{"formula": "Sc2Sr2O5", "sg": "Ima2", "case": "temperature: 300", "xc": "r2SCAN", "lattice contribution to the thermal conductivity at 300 K, maximized over direction (Boltzmann equation, r2SCAN functional) [W/(m·K)]": 3.59, "r2SCAN-BTE orientationally averaged lattice thermal conductivity at 300 K in the isotopically pure limit [W/(m·K)]": 3.36, "proportion of heat-carrying phonon scattering due to four-phonon interactions in an r2SCAN BTE calculation at 300 K [%]": 10.9, "κ-weighted median phonon MFP (r2SCAN, BTE, 300 K) [nm]": 34.5, "lattice thermal conductivity κa at 300 K from r2SCAN BTE calculations [W/(m·K)]": 3.14, "κ_lat,b (300 K, BTE, r2SCAN) [W/(m·K)]": 3.35}